{"formula": "GaSiPN4", "sg": "R3", "xc": "first-order quasi-harmonic phonons in HSE06 (with r²SCAN's k-mesh correction)", "HSE06 maximum directional coefficient of thermal expansion at room temperature [10⁻⁶/K]": 2.0, "largest absolute linear thermal expansion coefficient at room temperature (HSE06) [10⁻⁶/K]": 2}